Relaxed structures from a DFT study of the etch step *Zr + *OH + HF(g) + H2O(g) → *Zr-F + H2O(g) + H2O(g) (HF turning OH into H2O, with H2O as the proton's relay) on hydroxylated monoclinic ZrO2(001), with 7.5 bridging OH per nm²

They can include metastable forms, forms that only their symmetry keeps from distorting, and reference structures, such as a clean host or a free molecule. Many lattices were held, and may come from another functional. Learned potentials proposed many of the starting structures, and made any amorphous part.

A slab (1 F, 15 H, 71 O and 32 Zr atoms), relaxed in r2SCAN+rVV10 with the first 36 atoms held:
119
Lattice="10.2553 0 0 0 10.4642 0 0 0 27.5" pbc="T T F"
H 3.344 1.965 6.001
H 8.471 1.965 6.001
H 3.344 7.197 6
H 8.47 7.197 6.002
O 3.894 1.322 6.456
O 9.021 1.323 6.457
O 3.893 6.554 6.456
O 9.021 6.554 6.457
H 0.603 0.282 6.557
H 5.73 0.278 6.562
H 0.602 5.511 6.561
H 5.73 5.51 6.561
O 4.349 3.903 6.783
O 9.478 3.904 6.783
O 4.349 9.136 6.783
O 9.477 9.136 6.783
O 1.222 0.825 7.076
O 6.349 0.824 7.077
O 1.222 6.057 7.077
O 6.349 6.056 7.077
Zr 3.026 5.014 7.702
Zr 8.153 5.014 7.702
Zr 3.026 10.246 7.702
Zr 8.154 10.246 7.702
Zr 5.121 2.435 7.93
Zr 10.249 2.435 7.93
Zr 5.122 7.667 7.93
Zr 10.249 7.667 7.93
O 1.74 3.493 8.247
O 6.868 3.492 8.246
O 1.74 8.725 8.247
O 6.868 8.724 8.246
O 3.649 1.244 9.036
O 8.777 1.244 9.037
O 3.649 6.476 9.036
O 8.777 6.476 9.037
O 4.067 3.924 9.345
O 9.198 3.924 9.336
O 4.071 9.16 9.34
O 9.194 9.152 9.339
O 0.864 1.636 9.832
O 5.996 1.626 9.833
O 0.866 6.869 9.838
O 5.999 6.855 9.83
Zr 2.49 2.807 10.243
Zr 7.629 2.793 10.237
Zr 2.503 8.031 10.241
Zr 7.626 8.026 10.24
Zr 4.753 0.235 10.68
Zr 9.891 0.219 10.67
Zr 4.763 5.46 10.68
Zr 9.898 5.455 10.677
O 6.419 4.249 11.021
O 1.319 4.286 11.005
O 1.313 9.503 10.994
O 6.421 9.5 11.006
O 3.189 1.347 11.632
O 8.325 1.336 11.621
O 3.192 6.568 11.638
O 8.314 6.564 11.637
O 3.658 3.894 11.945
O 8.786 3.881 11.907
O 3.661 9.115 11.927
O 8.773 9.108 11.925
O 0.43 0.936 12.524
O 5.554 6.19 12.539
O 5.546 0.983 12.567
O 0.407 6.168 12.558
Zr 2.107 5.022 12.91
Zr 7.219 4.976 12.876
Zr 2.098 10.227 12.87
Zr 7.202 10.204 12.868
Zr 9.508 2.421 13.285
Zr 4.322 2.457 13.326
Zr 4.346 7.641 13.332
Zr 9.454 7.633 13.321
O 0.907 3.551 13.677
O 0.83 8.82 13.69
O 5.961 8.839 13.729
O 5.956 3.636 13.772
O 2.779 1.321 14.222
O 7.92 1.253 14.197
O 7.844 6.49 14.24
O 2.741 6.583 14.242
O 8.407 3.903 14.486
O 3.179 9.237 14.504
O 8.318 9.174 14.528
O 3.213 4.035 14.565
O 10.243 1.703 15.242
O 5.081 6.964 15.297
O 10.178 6.956 15.264
O 5.068 1.772 15.354
Zr 6.894 2.628 15.498
Zr 1.699 2.769 15.599
Zr 1.657 8.027 15.586
Zr 6.818 8.045 15.655
Zr 3.773 0.211 15.878
Zr 8.973 0.191 15.86
Zr 8.841 5.455 15.854
Zr 3.729 5.532 16.016
O 0.334 4.347 16.463
O 0.496 9.642 16.466
O 5.598 9.657 16.48
O 7.227 4.231 16.738
O 2.381 1.249 16.772
O 7.744 1.4 16.786
O 2.284 6.537 16.804
O 7.767 6.75 16.84
H 0.954 4.937 16.934
H 1.132 10.241 16.913
O 2.914 3.822 17.032
O 2.95 9.081 17.057
O 8.029 9.242 17.142
H 6.21 10.111 17.085
H 6.561 4.743 17.247
F 5.051 5.375 17.513
H 3.466 8.46 17.578
H 8.509 8.531 17.58
H 3.062 3.534 17.935
